Computed values

formula  space group  case  expt.  theory  remark  result
tetragonal LiFeAs  P4/nmm  -  -  PBE  doubtful  density of electronic states g(E) within roughly 0.4 eV on either side of the Fermi level 0.608 states/eV per atom
AuCu3-type LaBi3  -  -  -  PBE  -  cell volume per atom 31.7 Å³ per atom
full-Heusler LiIrGa2  -  (110) surface plane, t_film = 10.6 Å  -  PBEsol  -  surface energy σ 1.15 J/m^2
TiAl3-type NbGa3  -  (100) surface plane, t_film = 7.5 Å  -  PBEsol  -  WF 4.49 eV
monoclinic TiTaGe2Si2  C2  -  -  WC  -  density of electronic states g(E) within roughly 0.4 eV on either side of the Fermi level 0.329 states/eV per atom
hexagonal ZrTiN2  P-6m2  (11-20) surface plane, t_film = 7.6 Å  -  PBEsol  -  average nearest-neighbour interatomic distance 2.066 Å; height difference between the highest and lowest nuclei in the film 6.191 Å; smallest interatomic separation 1.964 Å
AlBN2  Pm  O substituting for N (4-fold site), 1 in 16  -  SevenNet-l3i5 (machine-learned potential)  doubtful  ΔE_sub -2.49 eV
orthorhombic Ta2O5  Cmmm  (010) surface plane, t_film = 6.5 Å  Ta2O5 (phase not stated): electron affinity 3.3 eV  PBE  -  electron affinity χ 3.67 eV
NiCu4  -  slab cut parallel to the (001) plane, ~11 Å thick ({311} of the parent cubic lattice), outermost Cu replaced by Ag  -  PBEsol  -  density of electronic states g(E) within roughly 0.2 eV on either side of the Fermi level 0.499 states/eV per atom
cubic Ba2AlTaO6  Fm-3m  -  -  r²SCAN  -  formation enthalpy -3.30 eV per atom
rhombohedral NiBr2  R-3m  two-dimensional crystal, number of layers: 3  -  rVV10  -  ionization energy 6.14 eV
NaLiCl2  R-3m  (11-20) surface, 7.5 Å film  -  HSE06@PBE  -  electron affinity χ 1.51 eV
orthorhombic As2O3  Fdd2  two-dimensional crystal, number of layers: 3  -  r2SCAN+D3(BJ)  -  energy of cleavage 0.21 J/m^2
orthorhombic Mg3ZnSO3  Amm2  -  -  SevenNet-0 (machine-learned potential)  -  formation enthalpy -1.89 eV per atom
HfTiV2Zn12  I4/mmm  -  -  PET-MAD-S 1.6 (machine-learned potential)  -  polycrystalline shear modulus in the Voigt-Reuss-Hill approximation 58.41 GPa; E_VRH 148.5 GPa; maximum phonon frequency at Γ (simulation cell) 269.2 cm-1; enthalpy of mixing ΔH_mix from the P4/mmm end members TiVZn6 and HfVZn6 2.202 meV atom⁻¹
tetragonal LaIrP  I4_1md  (110) surface plane, t_film = 5.8 Å  -  PBEsol  -  surface energy σ 1.23 J/m^2
PtNiGe2  P21/m  (010) surface, 7.3 Å film  -  PBE  -  WF 4.63 eV
hexagonal AlCo  P-6m2  -  -  PBEsol  -  density of electronic states g(E) within roughly 0.2 eV on either side of the Fermi level 0.666 states/eV per atom; ⟨vF⟩ 4.407 10⁵ m/s; spin polarization near EF -11.65 %; largest local spin magnetic moment μ_spin 0.626 μ_B
orthorhombic Rb2K2SeS4  Cmm2  -  -  PBE  -  enthalpy of mixing ΔH_mix from the P-43m end members Rb4SeS4 and K4SeS4 3.178 meV atom⁻¹
rhombohedral Ta2NbN3  R32  Zr atom occupying a Ta lattice site, sublattice concentration 1/8  -  optB88-vdW  doubtful: it includes the strain energy of another functional's geometry  ΔE_sub -0.38 eV
monoclinic TiW4  C2/m  (100) surface plane, t_film = 6.5 Å  -  WC  -  calculated E_gap 0.00 eV
monoclinic NaOH  -  (010) surface plane, t_film = 6.7 Å  -  PBEsol  -  height difference between the highest and lowest nuclei in the film 5.891 Å; smallest interatomic separation 0.975 Å
monoclinic Bi5SbTe9  Cm  -  -  PBE0@PBE  -  calculated minimum direct band gap 1.205 eV
In2GaP3  Imm2  (010) surface, 6.1 Å film  -  WC  doubtful: it includes the strain energy of another functional's geometry  surface energy σ 0.79 J/m^2